Computed values

Within G0W0 with spin-orbit coupling, Ba₄Ta₂O₉ (P6₃/m) is found to have a calculated energy gap of 6.1 eV.
Within HSE06, MnFeSi2N4 (Pc) is found to have a calculated energy gap of 3.4 eV.
A (10-10) slab of Ti₂SiC (P6₃/mmc) was studied in r2SCAN, where its electron work function equals 4.1 eV.
Within r2SCAN, Li₂CuGaAl₂Ge₆N₁₂ (Pc) is found to have a calculated energy gap of 1.4 eV.
Within r2SCAN, a (3 0 -2) slab of Zr₃Ta₈C₇ (C2/m) is found to have an electron work function of 3.7 eV.
A (1 1 -1) slab of Cs₂HfI₄Br₂ (C2/m) was studied in HSE06, as a correction to r²SCAN+rVV10 (remark: about 0.4 eV more on a face of like energy), where its HSE06 depth of the valence band maximum below the vacuum level equals 6.10 eV and its HSE06 electron affinity equals 3.01 eV.
α-sodium trioxovanadate(V) was studied in r²SCAN+U, where its energy above the convex hull of competing phases equals -44 meV/atom.
Zn₅NiS₅ (I-4) was studied in HSE06, where its calculated minimum vertical gap between the valence and conduction bands equals 1.42 eV, its density equals 4.49 g/cm3 and its energy above the convex hull of competing phases equals 184 meV/atom.
V_O⁰ in orthorhombic lanthanum yttriate (Pnma) (O-rich chemical potentials) was studied in HSE06, where its E_form equals 6.6 eV.
Within r2SCAN, a (0 0 1) slab of Ag₈InAl₆MoF₃₂ (P-1) is found to have an ionization potential (IP) of 4.3 eV.
Ni₄CdGa₃Pb (P4/nmm) was studied in PBEsol, where its magnetization M equals 0.0 μ_B/atom.
Within r²SCAN+D4, Hf₂N₃H₂ (C2/m) is found to have a magnetization M of 0.0 μ_B/atom.